First-principles data

Task: estimate the PBEsol on rescaled r2SCAN geometries result for fluorine in an interstitial position (Fᵢ) in PtAl₂ in Fm3̄m, #225 (lowest-energy F interstitial, CN = 2 Al, off-lattice displacement of host Pt, F referenced to gas-phase F₂) (remark: not checked against measurements; the lowest interstitial has a host atom off its site, which may take a high barrier to reach; in the undisturbed crystal it would dissolve less, bind to vacancies more strongly and perhaps move faster).
Answer: solution energy without ZPE correction -2.19 eV and ZPE-corrected solution energy (ZPE from r2SCAN) -2.18 eV

Q: What does r2SCAN on r2SCAN+rVV10 geometries give for one N2 molecule in Si₃₀B₈O₇₂ model of borosilicate glass with four B for every 15 Si (site of lowest insertion energy in one supercell, nearest atom of the unperturbed glass 3.4 Å from its center, tightest contact N–O 3.21 Å) (remark: not checked against measurements; the glass is a bond-switching model)?
A: The dissolution energy (referenced to the free gas, negative if favorable) is -0.08 eV.

Q: What does PBEsol on rescaled r2SCAN geometries give for O bound to the N vacancy in MoN in Pnma, #62 (O coordinated by 6 Mo and 3 N, vacancy formation energy included, O from H₂O releasing H₂, removed N referenced to elemental N) (remark: not checked against measurements; the defect's cell may have distorted, which slightly raises its energy)?
A: The solution energy without ZPE correction is 2.04 eV and the ZPE-corrected solution energy (ZPE from r2SCAN) is 1.81 eV.

Q: What does r2SCAN on r2SCAN+rVV10 geometries give for one H2 molecule in ZrSiO₄ in the amorphous state (site of lowest insertion energy in one supercell, nearest atom of the unperturbed glass 2.81 Å from its center, tightest contact H–O 2.61 Å) (remark: not checked against measurements; a learned potential made the glass)?
A: The dissolution energy (referenced to the free gas, negative if favorable) is -0.03 eV.